DFT results

According to GGA-PBEsol, Au self-diffusion along the Σ9 (114)[1-10] symmetric tilt grain boundary in fcc Au (remark: the same calculation in r2SCAN missed its lab check) has an Au vacancy formation energy of 0.56 eV and an E^f_SIA (Au) of 1.51 eV.